- Pt₃Te₈ (R3̄, #148): r²SCAN+rVV10 (remark: with most of the surface rearranged) elongation of the crystal's equilibrium form 1.17, flatness of the minimum-surface-energy crystal shape 1, dominant facet family's share of the equilibrium crystal shape (ECS) area 37 %, Wulff-shape surface energy Σγ_hkl A_hkl/ΣA_hkl 0.50 J/m^2, E_f of a 5 nm nanoparticle -0.167 eV per atom, degree of sphericity of the equilibrium crystal habit 0.95
- Hf₂Pd₃Zn (0001) surface (P3̄m1, #164): DFT (r2SCAN) (remark: on (0001), with the saddle 0.55 eV below the gas) activation barrier Ea for dissociative adsorption of H₂S(g) calculated with the r2SCAN functional 0.00 eV
- η-Zr₄Pd₂O: r²SCAN+rVV10 (remark: the magnetic order is undecided) maximum local magnetic moment 0.09 μ_B, Js 0.08 T, abs(P(EF)) 43 %, energy by which FM order is favored over the best competing order 1 meV per magnetic atom
- NaBa₃In (Cmcm, #63): r²SCAN+rVV10 ρ 3.98 g cm⁻³, energy relative to the most stable decomposition products 50 meV/atom, atomisation energy per atom 2.33 eV per atom, density of states at the Fermi level 0.72 per eV per atom
- K₂Pb₂Te₃ (001) surface (Pnma, #62): r²SCAN+rVV10 surface formation energy 0.3 J/m^2
- rock-salt KCl (Fm-3m): r²SCAN+rVV10 net spin moment 0.0 μB/atom
- NbSeOF₇ (101) surface (Pnma, #62): r²SCAN+rVV10 surface formation energy 0.2 J/m^2
- InV3O9 (C2/c): r²SCAN+U E_form -2.3 eV per atom
- chalcopyrite TlCuS2 (I-42d): DFT (r2SCAN) compression modulus 64 GPa
- K2SiN2 (Ibam): DFT (r2SCAN) V/N 16 Å^3/atom
- Ti₂SnO₆ (P3̄1m, #162): derived from a search for surface states (r²SCAN) (remark: may differ on a face or cut of like energy) surface band gap as a percentage of the bulk gap at the semi-local level 100 %
- Pd₇SnSb₂ (I4/mmm, #139): DFT (r2SCAN) shear modulus G 44 GPa, E 120 GPa